{"compound": "Al6N5P", "space_group": "P3m1", "method": "PET-OMAD-S (machine-learned potential)", "bulk modulus [GPa]": 160}
{"compound": "Li4SrSe2I2", "space_group": "P4/mmm", "method": "PET-OMAD-S (machine-learned potential)", "bulk modulus [GPa]": 24}